First-principles data

Within DD-PBE0 on HSE06 geometries, a pair made of a vacant hafnium site and tungsten replacing hafnium (Va_Hf–W_Hf) in baddeleyite-type HfO₂ (charge -1, spin 1/2, about C1 symmetry, nucleus: W with 7 O at 1.75 to 2.30 Å, part of the defect, 3.67 Å from the atom with the most spin) (remark: transition-metal guests' couplings missed their lab check; this charge is never the stable one; the isotropic part lacks core polarization) is found to have an axial ¹⁸³W hyperfine coupling b (A∥ = a + 2b) of -0.08 MHz.